DFT results

| Compound | System | Theory | Remark | E<sub>th</sub> (thermochemical, 0 K) [eV] |
|---|---|---|---|---|
| the gas-phase dissociative ionization e⁻ + BCl2(OEt) → BCl(OEt) + Cl⁺ + 2 e⁻ | - | B2GP-PLYP-D3(BJ)//ωB97X-D3(BJ) | not checked against measurements | 17.96 |
| electron-impact ion-pair formation from gas-phase ZrCl<sub>2</sub>(NH<sub>2</sub>)<sub>2</sub> giving ZrCl(NH<sub>2</sub>)<sub>2</sub>⁺ and Cl⁻ | - | r2SCAN-D4//ωB97X-D3(BJ) | not checked against measurements | 7.93 |
| CF<sub>3</sub>⁺ + Te + 2e⁻ fragmentation channel of gas-phase Te(CF<sub>3</sub>) under electron ionization | - | r2SCAN-D4//ωB97X-D3(BJ) | not checked against measurements | 11.19 |
| the gas-phase dissociative ionization e⁻ + AlMe(iBu) → AlMe + iBu⁺ (rearranged) + 2 e⁻ | - | r2SCAN-D4//ωB97X-D3(BJ) | not checked against measurements | 8.29 |
| dissociative electron ionisation of an isolated BaH<sub>2</sub> molecule giving neutral BaH, H⁺ and 2 outgoing electrons | - | CCSD(T)//ωB97X-D3(BJ) | not checked against measurements | 16.00 |
| the gas-phase dissociative electron attachment e⁻ + SbFCl2 → SbCl2⁻ + F | - | CCSD(T)//ωB97X-D3(BJ) | not checked against measurements; a ground state's spin is unsure | 2.80 |
| gas-phase dissociative electron attachment e⁻ + Ni(CO)2(CNMe) → Ni(CO)2⁻ + CNMe | CNMe: methyl isocyanide | B2GP-PLYP-D3(BJ)//ωB97X-D3(BJ) | not checked against measurements; the double hybrid and the other functionals disagree; spin-contaminated | 3.23 |
| EI fragmentation AlCl₃(PH₃) + e⁻ → [PH₃]⁺ + AlCl₃ + 2e⁻ (gas phase) | - | PBE0-D3(BJ)//ωB97X-D3(BJ) | not checked against measurements | 10.59 |